Au1 C2 Sb1 Ti4 in #187 by BLYP => electronic DOS in a window of about ±0.2 eV centered on the Fermi energy 0.671 states/eV per atom
Cu4 In1 Re1 in #216, in the MnCu4In lattice by r²SCAN => lowest optical-branch frequency at the BZ center (negative for an imaginary mode) 68.75 cm⁻¹
Pb2SnSSe2 in I4mm by MACE-MPA-0 (machine-learned potential) (remark: without LO-TO splitting) => highest phonon wavenumber at q = 0 (without LO–TO splitting) 161 cm⁻¹
orthorhombic perovskite YInO3, -1.5% (001) biaxial strain by GGA-PBEsol => lowest optical-branch frequency at the BZ center (negative for an imaginary mode) -37.68 cm⁻¹
Nd3SrN in Pm-3m by r²SCAN (remark: doubtful: the run may have ended in a false, metastable or unconverged electronic or spin state) => net magnetic moment μ 2.6 μB/atom
Cu1 Mg1 Zr4 in #123 by SevenNet-l3i5 (machine-learned potential) (remark: without LO-TO splitting) => highest phonon wavenumber at q = 0 (without LO–TO splitting) 225 cm⁻¹
Au1 O4 P1 in #82 by GGA-PBEsol (remark: doubtful: two programs disagree under PBEsol) => ΔHf -1.3 eV/atom
Ag1 Al1 Se4 Si1 in #82, -1% axial strain in the [001] direction by MS-B86bl => mean atomic volume 25 Å³ per atom